Compound & Symmetry & Case & Method & Remark & Result \\
\hline
C2F4 & P21/c & (010) surface & r2SCAN+rVV10 & - & surface energy 0.11 J/m2 \\
Al1 In1 O3 & Pnma & - & r²SCAN & - & volume 9.8 Å³/atom \\
(021) Ba6 O1 Sb3 surface & Cmc2$_1$ & - & r2SCAN+rVV10 & - & surface energy 0.49 J/m2 \\
As4 Be1 Hg1 Si2 & I-4 & - & ensemble Monte Carlo (on r2SCAN's valleys corrected by HSE06) & - & maximum drift velocity of electrons 0.659 10⁷ cm/s; field at which electrons reach 90% of their maximum velocity 41 kV/cm; electron mobility along the field by Monte Carlo 350 cm²/(V s); mean energy of electrons at 100 kV/cm 0.174 eV; mean velocity of electrons over their first 50 nm at 100 kV/cm 0.74 10⁷ cm/s; drift velocity of electrons at 100 kV/cm 0.63 10⁷ cm/s \\
(331) Cr2 Ti1 surface & Fd-3m & non-spin-polarized & r²SCAN & - & work function 3.79 eV \\
In1 Sc1 Te3 & Cmc2$_1$ & - & r2SCAN's bands fitted to HSE06's (with spin-orbit coupling) & - & band gap of the bands used, in HSE06 with spin-orbit coupling 0.73 eV \\
(10-12) Cl7 S1 V3 surface & P3m1 & - & r2SCAN+rVV10 & may be polar & surface energy 0.32 J/m2 \\
Al2 Ge1 Te1 & I-42d & - & r²SCAN & - & mean linear thermal expansion at 300 K in the full quasi-harmonic approximation by r2SCAN 6.5 10⁻⁶/K; share of the positive part of the expansion at 300 K that modes with a negative Grüneisen parameter cancel, by r2SCAN 14 % \\
(001) H8 Na1 Ni4 surface & C2/m & non-spin-polarized & r²SCAN & - & work function 1.52 eV \\
MnFeGa2 & P4/mmm & (111) surface & r2SCAN+rVV10 & - & work function 4.69 eV \\
cubic perovskite BaNbO3 & Pm-3m & - & r²SCAN & - & resistivity at 300 K of a square wire 8 nm wide in r2SCAN 20.6 μΩ cm \\
Cu1 S2 Sc1 & P3m1 & - & Boltzmann equation in r2SCAN & - & share of the lattice thermal conductivity that is tunnelling between modes at 300 K by the Boltzmann equation in r2SCAN 3.57 %; ratio of the best direction's lattice thermal conductivity to the worst's at 300 K by the Boltzmann equation in r2SCAN 1.34; lattice thermal conductivity in its worst direction at 300 K by the Boltzmann equation in r2SCAN 3.60 W/(m K); mean width of the phonons, as a share of their frequency, at 300 K by the Boltzmann equation in r2SCAN 3.28 %; mean lattice thermal conductivity in r2SCAN at 300 K 4.42 W/(m K) \\